Calculated properties

## monoclinic SnSi3O8 in C2, In_Si (site 2 of 2), substituted fraction x = 1/6
PBEsol results
substitutional energy: 7.17 eV

## α-SnO in P4/nmm, 2D form, 3-layer stack
LDA results
electron affinity: 4.27 eV
lab value: SnO (P4/nmm): electron affinity = 3.8 eV (printed film about 4 nm thick, UPS)

## orthorhombic Sn7AlTe8 in Fmm2, close dopant pair
PBEsol results
shortest Al–Al distance: 4.353 Å

## monoclinic Al3Ga2Sb5 in Cm, Ge_Sb (site 1 of 5), substituted fraction x = 1/15
r²SCAN results
computed width of the largest electronic gap close to EF: 0.796 eV
computed energy gap between occupied and unoccupied states: 0.000 eV

## monoclinic HgZnB4C2Si2 in Pm
PET-MAD-S 1.6 (machine-learned potential) results
maximum phonon frequency at Γ (simulation cell): 1062 cm^-1

## In4AsSb2P in Pm
r²SCAN results
volume: 31.1 Å^3/atom

## C49 ZrSi2, V_Zr×, in the silicon-rich limit, using a cell of 30 atoms
PBEsol results
E_form: 1.59 eV

## L12 Ni3Ti in Pm-3m, (111) surface plane, film 8.2 angstroms in thickness
LDA results
remark: doubtful: it includes the strain energy of another functional's geometry
specific surface energy: 2.60 J/m^2

## beta-GaSe in P63/mmc, sheet, 2 layers
r²SCAN results
electron affinity: 3.63 eV
lab value: GaSe (phase not stated): electron affinity = 3.35 eV

## chalcopyrite ZnSiP2 in I-42d, V_Zn×, supercell size: 32 atoms, reference: pure elements
LDA results
remark: doubtful
E_form: 3.11 eV

## orthorhombic TiZrHf2N4Br4 in Fmm2, 2D form, 1-layer
r²SCAN+D3(BJ) results
effective mass of electrons: 0.38 m_0

## orthorhombic Li3PS2Se2 in Fmm2, (110) surface plane, film 14.4 angstroms in thickness
HSE06@PBE results
remark: doubtful: the step to a band edge, which was taken from another method's bands, may not hold here
ionization energy: 6.64 eV

## rhombohedral PtPdTe2 in R3m
LDA results
remark: doubtful: it includes the strain energy of another functional's geometry
enthalpy of formation: -0.31 eV/atom

## hexagonal Ni2SbTe2 in P63/mmc, (11-20) surface plane, film 7.8 angstroms in thickness
PBE results
avg. NN distance rNN: 2.501 Å
film thickness (nucleus to nucleus): 5.886 Å
separation of the closest pair of atoms: 2.460 Å

## hexagonal CrSi2 in P6422
PBEsol results
lattice parameter a: 4.367 Å
c-axis length: 6.315 Å
lab value: a = 4.45 Å (C40)

## SrTe, (110)-oriented film, thickness ~9 Å, Pb replacing the outermost Sr atoms
LDA results
ionization energy: 5.29 eV

## monoclinic PdTa2S6 in C2/m, 2D form, 2-layer stack
PBE+D3(BJ) results
cleavage energy: 0.54 J/m^2

## Ge5SiN8 in F-43m, neutral N vacancy (next to 4 Ge), 28-atom cell
PBEsol results
average outward relaxation of the first-neighbor shell around the defect: -0.007 Å
largest displacement magnitude among host-lattice atoms: 0.161 Å

## orthorhombic SnSe in Pnma, 2D form, 1-layer
PET-OMat-S (machine-learned potential) results
remark: doubtful: it includes the strain energy of another functional's geometry
enthalpy of formation: -0.41 eV/atom

## monoclinic NbTaO5 in P2/m, F_O (next to 2 Nb), substituted fraction x = 1/20
r²SCAN results
remark: doubtful
total magnetization of the cell: 0.339 Bohr magnetons
largest local magnetic moment (spin contribution): 0.083 Bohr magnetons

## orthorhombic ZnCdGeO4 in Pmma
MACE-MPA-0+D3(BJ) (machine-learned potential) results
B0: 148 GPa

## orthorhombic NiPtGeSi in Pmm2
PBEsol results
lattice parameter a: 3.338 Å
unit cell dimension b: 3.360 Å
c-axis length: 4.879 Å
mass per unit volume: 10.76 g/cm³
avg. NN distance rNN: 2.357 Å
separation of the closest pair of atoms: 2.350 Å

## triclinic Sn2Zr2S3Se5 in P1, Br_Se (site 4 of 5), substituted fraction x = 1/10
r²SCAN results
computed width of the largest electronic gap close to EF: 0.583 eV
computed energy gap between occupied and unoccupied states: 0.000 eV

## trigonal AlGaN2 in P3m1, (11-20) surface plane, film 4.8 angstroms in thickness
HSE06@PBE results
electron affinity: 3.60 eV

## tetragonal Ti2ZrHfPb4O12 in I4mm
PBEsol results
remark: doubtful
effective mass of electrons: 0.92 m_0

## NbMoAs2 in P21/m
LDA results
computed energy gap: 0.00 eV

## trigonal PbSiGe2 in P3m1, (11-20) surface plane, film 4.2 angstroms in thickness
PET-OMAD-S (machine-learned potential) results
specific surface energy: 0.70 J/m^2

## tetragonal MoTiN in I-4m2, (100) surface plane, film 8.4 angstroms in thickness
optB88-vdW results
N(E) within ~0.2 eV of EF: 0.730 states/eV per atom

## trigonal Al4Li5 in P-3m1, (10-10) surface plane, film 7.7 angstroms in thickness
PBE results
N(E) within ~0.2 eV of EF: 0.344 states/eV per atom

## cubic Mo2WTa in Fm-3m
LDA (VWN) results
N(E) within ~0.2 eV of EF: 0.464 states/eV per atom
mean Fermi velocity ⟨vF⟩: 7.275 10⁵ m/s

## hexagonal Sb2InP3 in P-6m2, (11-20) surface plane, film 4.6 angstroms in thickness
PBEsol results
avg. NN distance rNN: 2.567 Å
film thickness (nucleus to nucleus): 2.907 Å
separation of the closest pair of atoms: 2.567 Å

## tetragonal Al2Co2Ti in I4mm, Ge_Al (8-fold site), 10% Ge doping
PBEsol results
lattice parameter a: 2.798 Å
c-axis length: 15.93 Å
average distance from the dopant site to its 8 nearest neighbors: 2.428 Å
relative change in volume per atom: 0.093 %